- Si, Fe–Al complex (Fe_i–Al_Si), charge +1, spin 2, about Cs symmetry, nucleus: Fe with 1 Al at 2.45 Å and 9 Si at 2.47 to 2.90 Å, part of the defect and with the most spin: HSE net spin on the atom (in its Voronoi cell) 3.160 electrons, net s spin on the atom (in its PAW sphere) 0.018 electrons, net p spin on the atom (in its PAW sphere) 0.016 electrons, net d spin on the atom (in its PAW sphere) 3.115 electrons